DFT results

Task: estimate the HSE result for substrate-free 1L 2H-MoS2 with one Br adatom (remark: such sites, shapes and spins missed their lab check).
Answer: height of the Br atom above the sheet's outer atomic plane (charge 0) 2.61 Å, Bader charge of the Br atom (charge 0) -0.22 e, net spin moment (charge -1) 0.0 μB, distance from the Br atom to its nearest neighbour, S (charge -1) 3.18 Å, height of the Br atom above the sheet's outer atomic plane (charge -1) 2.63 Å and Bader charge of the Br atom (charge -1) -0.66 e